compound, space group, system, functional, remark, result
tetragonal ScTiCo2 intermetallic, P4/mmm, -, r2SCAN, -, C11 246 GPa; C12 70.7 GPa; C13 73.8 GPa; C33 242 GPa; C44 77.3 GPa; C66 76.7 GPa
trigonal sodium cadmium indium chloride NaCdInCl6, P-31c, -, r2SCAN+rVV10 shifted to the HSE06 gap, -, ordinary refractive index at 589 nm 1.81; index of refraction for c-polarized light (589 nm) 1.79
monoclinic calcium yttrium molybdenum oxide Ca2YMoO6, P21/c, -, r2SCAN+U, -, mean atomic spin moment of molybdenum including its induced spin density 1 μ_B
tetragonal manganese aluminum telluride MnAl2Te4, I-4, -, r2SCAN+rVV10, -, distance to the convex hull 0.0 meV atom⁻¹; cohesive energy (E_coh) 3.55 eV per atom; crystal density 4.67 g/cm3; spin-orbit-corrected formation energy per atom -0.540 eV per atom
orthorhombic Pb4Pt2Sb2O13, Imm2, 121Sb Mössbauer parameters, r2SCAN, -, antimony isomer shift referenced to InSb 7.55 mm/s; antimony nuclear quadrupole coupling e²Qq -2.62 mm/s; Sb-site V_zz 5.98 ×10²¹ V/m²; EFG asymmetry parameter η at the Sb site 0.25
monoclinic Y4GaAsS2, P2/m, -, r2SCAN, -, ⟨q_Bader⟩(Y) 1.75 e; ⟨q_Bader⟩(Ga) -1.93 e; ⟨q_Bader⟩(As) -1.91 e; ⟨q_Bader⟩(S) -1.57 e
triclinic calcium manganese nitride Ca3Mn3N5, P-1, -, r2SCAN, -, "pressure derivative of the band gap -19.3 meV/GPa; calculated ∂E_g/∂(ln V) 1.98 eV; calculated V(∂E_g^dir/∂V) 1.19 eV; volume dependence of the magnetic moment, ∂ln m/∂ln V 0.81; bulk modulus of elasticity 102 GPa"
tetragonal Rb2IF, P4/nmm, -, r2SCAN+rVV10 shifted to the HSE06 gap, -, static index of refraction (electronic only) 1.64; high-frequency dielectric constant 2.68; refractive index at a wavelength of 589 nm 1.66; birefringence Δn at long wavelengths 0.012; birefringence value (Δn) at λ = 589 nm 0.014; Abbe coefficient 33
monoclinic NiTeSe4, C2/m, -, r2SCAN+rVV10, -, ρλ along the worst axis 42.2 ×10⁻¹⁶ Ω m²; degree of transport spin polarisation 44 %
orthorhombic SrLaAgSe2S, Cmcm, -, r2SCAN+rVV10, -, bulk modulus 52 GPa
VW5Al2, P-4m2, -, r2SCAN, -, mean Bader atomic volume of vanadium 10.6 Å3; mean Bader atomic volume of tungsten 19.2 Å3; mean Bader atomic volume of aluminum 6.8 Å3
monoclinic silver tin fluoride Ag3SnF7, Cm, -, r2SCAN, -, 4d-projected electron count per Ag site in the occupied bands 9.9; mean energy of the filled silver 4d states measured from the valence band edge -0.76 eV; 5s-projected electron count per Sn site in the occupied bands 0.6; mean energy of the filled tin 5s states measured from the valence band edge -7.75 eV; 5p-projected electron count per Sn site in the occupied bands 0.7; mean energy of the filled tin 5p states measured from the valence band edge -5.47 eV
monoclinic strontium magnesium uranium oxide SrMgUO5, C2/c, -, r2SCAN, -, 6d-projected electron count per U site in the occupied bands 1.7; mean energy of the filled uranium 6d states measured from the valence band edge -3.08 eV; 5f-projected electron count per U site in the occupied bands 2.4; mean energy of the filled uranium 5f states measured from the valence band edge -1.77 eV; 2p-projected electron count per O site in the occupied bands 4.8; mean energy of the filled oxygen 2p states measured from the valence band edge -1.90 eV
hexagonal CaNi4Ga6 intermetallic, P-6m2, -, r2SCAN, -, reflectance (λ = 450 nm) 47 %; reflectance (λ = 550 nm) 61 %; reflectance (λ = 633 nm) 66 %; reflectance (λ = 650 nm) 67 %
tetragonal VFePt2 intermetallic, P4/mmm, -, r2SCAN, -, formation energy -0.54 eV per atom
orthorhombic barium palladium thorium selenide BaPdThSe3, Cmcm, -, r2SCAN+rVV10, -, electron effective mass m* 1.50 m0
tetragonal Y3Rh2Cu intermetallic, P4/mmm, -, r2SCAN, "metallic, and in good metals electrons carry most of the heat", ratio of bulk to shear moduli (K/G) 2.98; v_l 4.41 km s⁻¹; transverse acoustic velocity 2.12 km s⁻¹; Debye sound velocity v_D 2.38 km s⁻¹; Debye temperature 260 K; minimum lattice thermal conductivity κ_min 0.65 W/(m·K)
monoclinic SrLaMnSbO6, Pc, -, r2SCAN+U, -, mean Bader atomic volume of strontium 16.0 Å3; mean Bader atomic volume of lanthanum 18.2 Å3; mean Bader atomic volume of manganese 9.5 Å3; mean Bader atomic volume of antimony 8.8 Å3; mean Bader atomic volume of oxygen 13.4 Å3
cubic barium scandium uranium oxide Ba4Sc3UO12, Im-3m, -, r2SCAN, -, nearest-neighbour U–O distance 2.06 Å; nearest-neighbour Sc–O distance 2.10 Å; nearest-neighbour Ba–O distance 2.97 Å
FrYSe4, P4/nbm, -, r2SCAN, -, non-SOC r2SCAN band gap 0.79 eV
BaAg2SnSe2S2, C2, -, r2SCAN + spin-orbit coupling, -, r2SCAN E_g w/ SOC 0.59 eV
orthorhombic samarium platinum germanide SmPtGe, Pmmn, -, r2SCAN, -, intraband plasma frequency 3.05 eV; √⟨v_F²⟩ 4.87 ×10⁵ m/s; figure of merit ρ_0λ 27.3 ×10⁻¹⁶ Ω m²; minimum plasma energy ħω_p 2.57 eV; Drude plasma energy (maximum over directions) 3.65 eV; resistivity–mean free path product along the best axis 19.5 ×10⁻¹⁶ Ω m²
MoPd4Au, Pmmm, -, r2SCAN, -, C11 327 GPa; C12 171 GPa; C13 118 GPa; C22 271 GPa; C23 160 GPa; C33 312 GPa
cubic Tb4PtGa12 intermetallic, Im-3m, -, r2SCAN, 4f levels left out, calculated electronic band gap E_g with SOC included 0.00 eV